DFT results

DFT (r2SCAN) gives SrRh2Al8 (Pbam, #55) an average Bader volume of Sr of 18.2 Å³, an average Bader volume of Rh of 36.5 Å³ and an average Bader volume of Al of 12.8 Å³.